Compound & Symmetry & System & Functional & Remark & Result \\
\hline
C4H4N8O2 & #14 & uniaxially strained by -2.4% along [001] & HSE06+D3 & - & longest N bond length in the first coordination shell 1.407 angstrom; average Poisson strain 1.117 % \\
HfBa2GeO6 & #123 & - & SevenNet-0 (machine-learned potential) & - & G_VRH 95.81 GPa; Hill Young's modulus E_H 238.6 GPa; C11 295.4 GPa; C12 72.50 GPa; C13 98.58 GPa; C33 273.3 GPa \\
TlSbF6 & R-3m & started as R-3m & DFT (r2SCAN) & - & G_VRH 8.40 GPa; Hill Young's modulus E_H 22.53 GPa; C11 44.68 GPa; C12 20.73 GPa; C13 10.84 GPa \\
Ca2Si3O8 & #12 & - & DFT (r2SCAN) & - & average electron effective mass 0.50 m0 \\
NbTaCd4O9 & #158 & - & BEEF-vdW & doubtful: it includes the strain energy of another functional's geometry & formation energy -1.92 eV/atom \\
Hg2Ba & #74 & - & SOGGA & - & mean atomic volume 29.1 Å^3/atom \\
Ti3WSe8 & #187 & - & r2SCAN+D3(BJ) & - & mean atomic volume 21.7 Å^3/atom \\
ZnMnIn2F6 & #225 & - & PBEsol+U & - & mean atomic volume 14.5 Å^3/atom \\
C52H32N6 & #2 & P = 1.5 GPa & HSE06+D3 & - & longest C bond length in the first coordination shell 1.472 angstrom; relative change in volume ΔV/V_0 -9.329 % \\
GaCu8Ca4GeAs6 & #121 & - & PET-OMAD-S (machine-learned potential) & - & formation energy -0.52 eV/atom \\
Ti2HfN2 & #71 & - & PET-OMAD-S (machine-learned potential) & - & G_VRH 125.5 GPa; Hill Young's modulus E_H 309.3 GPa; Poisson's ratio (Voigt–Reuss–Hill average) 0.232; aggregate compressional wave velocity V_P 6.568 km s⁻¹; S-wave velocity of the polycrystalline material 3.879 km s⁻¹; Θ_D (elastic) 558.4 K \\
Pb2NbTiAs2 & #99 & - & HSEsol & - & frequency of the lowest Γ-point optical mode (negative values denote imaginary frequencies) -36.95 1/cm \\
YLaGeN2O2 & #156 & - & DFT-PBEsol & - & formation energy -1.84 eV/atom \\
Sn2Zr3S3Se7 & #156 & - & rev-vdW-DF2 & - & formation energy -1.05 eV/atom \\
In3Zn5La2 & #115 & - & DFT-PBEsol & doubtful & density of electronic states g(E) within roughly 0.2 eV on either side of the Fermi level 0.342 states/eV per atom \\
Ru2NiCu5 & P3m1 & - & DFT (r2SCAN) & - & formation energy 0.16 eV/atom \\
Zn2Ir2La & #139 & under +3.6% shear between [100] and [001] & HISS & - & theoretical E_gap 0.00 eV \\
Cd2Pb2Se3Te & P3m1 & on the lattice of Cd2Hg2Se3Te & DFT-PBEsol & - & theoretical E_gap 0.44 eV \\
Ni4BPb & #123 & - & DFT (r2SCAN) & - & formation energy 0.02 eV/atom \\
Mo4W5Ta & #123 & (001) biaxial strain, ε = +3% & PET-OMAD-S (machine-learned potential) & - & strain energy per atom 36.99 meV/atom; average in-plane stress (tensile positive) 12.32 GPa \\
InMnGaBr6 & P312 & - & hybrid DFT (HSE06) & - & theoretical E_gap 1.80 eV \\
Pb2CdSnS4 & R-3m & - & DFT-PBEsol & doubtful: the gap is so narrow that the bands may be inverted & average electron effective mass 0.15 m0 \\
TaLuO4 & #36 & - & PBE0 & - & theoretical smallest direct gap 6.062 eV \\
ordered BaSe0.8Te0.2 & #87 & with the lattice vectors of Sr5Se4Te & DFT-PBEsol & - & theoretical E_gap 1.26 eV \\
GaIr2Ti & #139 & uniaxially strained by -3% along [001], zero transverse strain & hybrid DFT (HSE06) & - & theoretical E_gap 0.00 eV \\
L12 Cu3Pd & - & uniaxially strained by +1% along [001] & DFT-PBEsol & - & density of electronic states g(E) within roughly 0.2 eV on either side of the Fermi level 0.384 states/eV per atom; average v_F 6.894 10⁵ m/s; strain energy per atom 0.375 meV/atom; axial stress under uniaxial loading (tensile positive) 1.065 GPa \\
SnSc2Te4 & R-3m & - & SevenNet-l3i5 (machine-learned potential) & doubtful: it includes the strain energy of another functional's geometry & energy relative to the I-4m2 phase 447.9 meV/atom \\
AlFeRuRe & #216 & - & DFT (LDA) & - & density of electronic states g(E) within roughly 0.2 eV on either side of the Fermi level 1.025 states/eV per atom; average v_F 2.128 10⁵ m/s; spin polarization P close to the Fermi level 67.78 %; largest atomic spin magnetic moment 1.228 μB \\
Al3CuPtNi & #25 & - & LAK & doubtful: it includes the strain energy of another functional's geometry & formation energy -0.26 eV/atom \\
AlTiHf & #194 & - & DFT-PBEsol & - & bulk elastic modulus 119 GPa \\
Hf3Pd5 & P4/mmm & - & PET-OMAD-S (machine-learned potential) & - & formation energy -0.79 eV/atom \\
WC-type ZrTe & - & - & WC & - & density of electronic states g(E) within roughly 0.2 eV on either side of the Fermi level 0.168 states/eV per atom; average v_F 2.631 10⁵ m/s \\